Computed values

surface reaction CH3C(CH2)(O)C(CH2)CH2(ads) + O(ads) → CH3C(CH2)(O)C(CH)CH2(ads) + OH(ads) on Ru(10-11) by rev-vdW-DF2 → r(C···H) of the scissile bond in the transition structure 1.52 angstrom, length of the forming H-O bond in the transition state 1.38 angstrom, modulus of the imaginary harmonic frequency of the transition structure on a rigid slab 1564 1/cm, net QTAIM charge on the adsorbate in the transition state -1.78 e, zero-point energy correction to the forward activation energy -0.18 eV